compound, system, theory, remark, Bader charge on the attacked Sr atom [e], net atomic charge of the leaving O from Bader analysis [e], Bader charge of the molecule-derived attacking H [e], q_Bader(transferred H) [e]
SrTiO3 in the amorphous state, "reaction Sr-O + H2 → Sr-H + H-O of one molecule with one Sr-O bond, at one 2.36 Å bond picked as typical, with the attacked Sr bonded to 8 O, and the leaving O to 1 Ti and 3 Sr at angles of 102°, 110° and 118° to the bond, in the product", r2SCAN+rVV10, a learned potential made the glass; other bonds change too; reducing the cations instead may be far more favourable; the attacked bond doesn't fully break, 1.60, -1.33, -0.71, 0.61